Calculated properties

Formula & Symmetry & Case & Functional & Remark & Result \\
\hline
monoclinic GeSi13 & Cm & [010] axis strained uniaxially by -1.6% & PET-OMAD-S (machine-learned potential) & - & cell volume per atom 20.0 Å^3/atom \\
trigonal MgGeZnSe3 & P3m1 & lattice parameters set to MgSnZnSe3 values & sX-LDA & - & calculated direct band gap 1.446 eV \\
cubic NaScRuH6 & F-43m & lattice parameters set to NaLaRuH6 values & SCAN+rVV10 & doubtful & orientationally averaged effective hole mass (harmonic average) 8.218 m0 \\
Cs3BiAs6Se12 & P-3 & - & PBEsol+D3(BJ) & - & calculated band gap 1.46 eV \\
trigonal NaCaLaBr6 & P3 & - & MACE-MPA-0 (machine-learned potential) & - & bulk modulus K 31 GPa \\
monoclinic Ba2SnTe3 & C2/c & - & r²SCAN & doubtful & orientationally averaged effective hole mass (harmonic average) 1.306 m0 \\
Cs2PdSe2 & Immm & - & LDA & doubtful: it includes the strain energy of another functional's geometry & E_f -0.93 eV per atom \\
cubic CaLaAuGa & P-43m & - & r²SCAN & - & E_f -0.69 eV per atom \\
In4GaAs5 & I-4 & on the lattice of In4GaP5 & r²SCAN & - & bulk modulus K 95 GPa \\
monoclinic Cd3HgTe4 & Pc & - & PET-OMat-S (machine-learned potential) & - & E_f -0.38 eV per atom \\
O1-NiO2 & P-3m1 & -1.5% uniaxial strain along [0001] & HSE06+D3 & - & CBM effective mass 0.84 m0 \\
tetragonal Pt5AgSe & P4/mmm & - & HISS & - & calculated band gap 0.00 eV \\